DFT results

We ran HSE06 on Li2ScMnSe4 (lithium scandium manganese selenide) (space group P2/m) and found that its near-Fermi-level density of states (DOS, window half-width ≈ 0.4 eV) is 0.167 states/eV per atom, its spin polarization ratio near the Fermi energy is 95.34 % and its maximum spin magnetic moment on a single atom is 4.199 μ_B. We ran r2SCAN on Mn3ZnF8 (manganese zinc fluoride) (space group C222) (remark: not the ground state) and found that its maximum spin magnetic moment on a single atom is 4.455 μ_B. We ran r2SCAN+rVV10 on Ag4TeO4S (space group P2_13) and found that its formation energy is -0.78 eV atom⁻¹. We ran r2SCAN+D3(BJ)-ATM on a neutral vacancy on the arsenic sublattice (V_As) (site 3 of 6) in ordered Ga0.375Al0.625P0.25As0.75 (space group R3m) (48 atoms/cell) and found that its calculated largest eigenvalue gap in the neighborhood of the Fermi level is 0.218 eV and its calculated HOMO-LUMO gap is 0.000 eV. When the (100) face of LaZn2GaGe (lanthanum zinc gallium germanide) (space group Imm2) (8.5 Å thick film) is calculated with r2SCAN+SOC, the vacuum work function is 4.00 eV. When Nb2CN (space group P-6m2) is calculated with r2SCAN, the atomic volume is 10.9 Å3/atom. When Co substituting for Pd in VPd3 (space group Pm-3m) (1 in 24) is calculated with PBEsol (remark: doubtful), the near-Fermi-level density of states (DOS, window half-width ≈ 0.4 eV) is 0.990 states/eV per atom, the spin polarization ratio near the Fermi energy is 78.62 %, the net spin magnetic moment per cell is 8.511 μ_B and the maximum spin magnetic moment on a single atom is 1.467 μ_B. When In2MnHfTiS6 (space group C2) is calculated with PBEsol, the net spin moment is 0.42 Bohr magnetons per atom. We ran v2-sregTM on the (11-20) face of intermetallic Ni3Cu2Ga (space group P-3m1) (7.9 Å thick film) and found that its near-Fermi-level density of states (DOS, window half-width ≈ 0.2 eV) is 0.509 states/eV per atom. We ran HSE06 on a neutral vacancy on the titanium sublattice (V_Ti) (site 2 of 3) in Ti5O (titanium oxide) (space group C2/c) (36-atom supercell, Ti-rich conditions) (remark: doubtful: it includes the strain energy of another functional's geometry) and found that its formation energy E_f is 2.87 eV. When phosphorus at the copper position (P_Cu) in hexagonal delafossite YCuO2 (1/8 substitution) is calculated with r2SCAN, the net spin magnetic moment per cell is 2 μ_B and the maximum spin magnetic moment on a single atom is 0.486 μ_B. We ran r2SCAN+rVV10 on Cu substituting for Ni (3-fold site) in Ti4NbNi3Ge4 (space group Pm) (1 in 6) and found that its substitutional energy is 0.52 eV.